Computed values

Q: What does DFT-r2SCAN give for Na2 Np1 O6 Sn1 (P2_1/c)?
A: The nearest neighbours (Np–O) is 2.06 Å, the nearest neighbours (Sn–O) is 2.06 Å and the nearest neighbours (Na–O) is 2.37 Å.

Q: What does DFT-r2SCAN give for AcH(CN2) (P2_1/m)?
A: The nearest neighbours (C–N) is 1.23 Å and the nearest neighbours (Ac–H) is 2.44 Å.

Task: estimate the DFT-r2SCAN result for Mg12 Sn7 Sr2 (P-3).
Answer: nearest neighbours (Mg–Sn) 2.85 Å and nearest neighbours (Sr–Sn) 3.56 Å

Task: estimate the r2SCAN+rVV10 result for At6 Cs2 Th1 (Fm-3m).
Answer: nearest neighbours (Th–At) 3.15 Å and nearest neighbours (Cs–At) 4.32 Å

Task: estimate the DFT-r2SCAN result for Fe1 Zn3 (P6_3/mmc).
Answer: nearest neighbours (Zn–Zn) 2.60 Å and nearest neighbours (Fe–Zn) 2.64 Å

Task: estimate the DFT-r2SCAN result for Au1 Pt2 Sr3 (Cmmm).
Answer: nearest neighbours (Sr–Pt) 3.16 Å and nearest neighbours (Sr–Au) 3.22 Å

Task: estimate the r2SCAN+U result for Ba1 F8 Ni2 (C2).
Answer: nearest neighbours (Ni–F) 1.77 Å and nearest neighbours (Ba–F) 2.69 Å

Q: What does r2SCAN+U give for Ba2 Ca1 Cu1 F14 Ni2 (Cc)?
A: The nearest neighbours (Ni–F) is 1.77 Å, the nearest neighbours (Cu–F) is 1.87 Å, the nearest neighbours (Ca–F) is 2.26 Å and the nearest neighbours (Ba–F) is 2.59 Å.

Q: What does DFT-r2SCAN give for Ga4 La2 Mg1 Pd3 (P-4m2)?
A: The nearest neighbours (Pd–Ga) is 2.51 Å, the nearest neighbours (Mg–Ga) is 2.68 Å and the nearest neighbours (La–Pd) is 3.28 Å.

Q: What does DFT-r2SCAN give for Rh2 Sb1 Sn1 (Pmc2_1)?
A: The nearest neighbours (Rh–Sb) is 2.61 Å and the nearest neighbours (Rh–Sn) is 2.62 Å.

Q: What does DFT-r2SCAN give for MgPd7Cu4 (P-1)?
A: The nearest neighbours (Pd–Cu) is 2.61 Å and the nearest neighbours (Mg–Pd) is 2.67 Å.

Q: What does r2SCAN+rVV10 give for Cl6 Pb1 Pm1 Rb1 (P-31c)?
A: The nearest neighbours (Pm–Cl) is 2.72 Å, the nearest neighbours (Pb–Cl) is 2.89 Å and the nearest neighbours (Rb–Cl) is 3.25 Å.

Q: What does DFT-r2SCAN give for Ag2Ga2GeO6 (C2/m)?
A: The nearest neighbours (Ge–O) is 1.87 Å, the nearest neighbours (Ga–O) is 1.96 Å and the nearest neighbours (Ag–O) is 2.11 Å.

Q: What does DFT-r2SCAN give for Au1 Cu2 In1 (Pmmn)?
A: The nearest neighbours (Cu–Au) is 2.68 Å and the nearest neighbours (Cu–In) is 2.72 Å.

Q: What does DFT-r2SCAN give for Cs3 K2 Np1 O6 (C2/m)?
A: The nearest neighbours (Np–O) is 2.03 Å, the nearest neighbours (K–O) is 2.77 Å and the nearest neighbours (Cs–O) is 2.92 Å.

Q: What does DFT-r2SCAN give for In2 Ni9 V1 (P4/mmm)?
A: The nearest neighbours (Ni–Ni) is 2.45 Å, the nearest neighbours (V–Ni) is 2.45 Å and the nearest neighbours (Ni–In) is 2.57 Å.